Simulation summary

Task: estimate the r2SCAN result for interstitial lithium (Li_i) diffusion in Ta (No. 229) (remark: this method missed its lab check).
Answer: energy of the highest saddle above the substitutional guest 2.29 eV